With r2SCAN meta-GGA, we obtain for hexagonal Cl3 Tl1 V1 (P6₃/mmc, No. 194) a μ_0M (r2SCAN) of 0.00 T. With r²SCAN+rVV10, we obtain for orthorhombic Ge1 Hf1 S3 (Pnma, No. 62) a calculated band gap Eg of 1.27 eV. With r²SCAN+rVV10, we obtain for monoclinic B6 Hg4 O11 (C2, No. 5) a volumetric mass density of 6.52 g/cm³ and a cohesive energy of the solid of 5.35 eV/atom. With r2SCAN meta-GGA, we obtain for rhombohedral Co1 Fe2 O8 V3 (R3̄m, No. 166) a volumetric mass density of 5.17 g/cm³ and a DOS at the Fermi level of 0.82 per eV per atom. With r2SCAN meta-GGA, we obtain for rhombohedral Li1 Na1 O1 (R3̄, No. 148) a volumetric mass density of 2.30 g/cm³ and a cohesive energy of the solid of 3.35 eV/atom. With r2SCAN meta-GGA, we obtain for tetragonal Ba2 O6 Re1 Tc1 (P4/mmm, No. 123) a largest atom-resolved magnetic moment of 1.44 μB and a magnetisation μ0M of 0.00 T. Calculations on Eu7Mn2S10 (R-3m) with GGA-PBE yield a volumetric mass density of 5.15 g/cm³, an energy above the lowest-energy combination of other phases of 63 meV per atom, a cohesive energy of the solid of 4.45 eV/atom and a DOS at the Fermi level of 0.86 per eV per atom. With r2SCAN meta-GGA, we obtain for orthorhombic B1 Sc2 Si2 (Immm, No. 71) a volume per atom of 14.9 Å³ per atom. With r2SCAN meta-GGA, we obtain for monoclinic Ag1 Au1 La1 (C2/m, No. 12) a calculated band gap Eg of 0.00 eV. Calculations on orthorhombic Cl3 I2 Rb3 (Cmcm, No. 63) with GGA-PBE yield a calculated band gap Eg of 2.39 eV. Calculations on tetragonal Fe1 Li1 O6 Si2 (P4̄, No. 81) with r²SCAN+U yield a volumetric mass density of 1.59 g/cm³ and an energy above the lowest-energy combination of other phases of 95 meV per atom. With r2SCAN meta-GGA, we obtain for rhombohedral ordered Na₀.₅Li₀.₅CaF₃ (R3, No. 146) a volumetric mass density of 2.80 g/cm³ and a cohesive energy of the solid of 4.90 eV/atom.